{"formula": "Al4CoFe3", "sg": "#139", "case": "elements: metals", "xc": "r2SCAN", "lowest E_f (antisite pair) [eV]": -0.19}
{"formula": "GaZn2O2N(110) slab", "sg": "#36", "xc": "r2SCAN", "γ_surf [J/m²]": 1.43}
{"formula": "Sb2Si3O9", "sg": "#176", "xc": "DD-RSH-CAM with spin-orbit coupling", "computed band gap [eV]": 6.97}
{"formula": "Ca5PbGe2", "sg": "I4/mcm", "xc": "r2SCAN+rVV10", "volume [Å³/atom]": 28.7}